Calculated properties

bare Cu(111) versus methylated amorphous SiO2 (a model of SiOCH), with 2.8 Si-CH3 and 1.4 OH per nm², initial uptake of dicarbonyl(cyclopentadienyl)(ethyl)ruthenium after the inhibitor (dimethylamino)trimethylsilane (100 Pa; a full layer wherever it stays), precursor at 10 Pa
functional: transition-state theory on rev-vdW-DF2//r2SCAN+rVV10 (no better than guessing on published processes)
remark: this method missed its lab check on sticking probabilities; first steps on ideal surfaces, not a film's selectivity; one patch of a glass that a learned potential made; the limits are for a further step that takes 1 s or no time; the slab may have a lower form; this approach missed its lab check on selectivity; uptake on Cu(111) may be too low
lower bound on the orders of magnitude by which uptake is faster on Cu(111) than on SiOCH at 150 °C: 8.8
lower bound on the orders of magnitude by which uptake is faster on Cu(111) than on SiOCH at 250 °C: 6.7
lower bound on the orders of magnitude by which uptake is faster on Cu(111) than on SiOCH at 350 °C: 4.9
upper end of the range of log10(rate on Cu(111) / rate on SiOCH) for uptake at 150 °C: 15.1
upper end of the range of log10(rate on Cu(111) / rate on SiOCH) for uptake at 250 °C: 11.8
upper end of the range of log10(rate on Cu(111) / rate on SiOCH) for uptake at 350 °C: 9.8